Calculated properties

[LDA] β-Si3N4 (space group P63/m), +1.5% biaxial strain in the (0001) plane: strain energy E_s = 8.036 meV atom⁻¹, average in-plane stress (tensile positive) = 8.240 GPa